compound	system	method	Wiberg bond order from Ru to the ligand's sulfuryl O	smallest Wiberg bond order among the Ru–OH2 bonds	largest Ru–water Wiberg bond order
aqueous [Ru(CH3O3S)(H2O)5]²⁺ ion	octahedral, doublet, ligand bound by 1 sulfuryl O; ligand, in any protonation state: methanesulfonate	ωB97M-V/SMD//B3LYP-D4 with no outer waters	0.49	0.33	0.41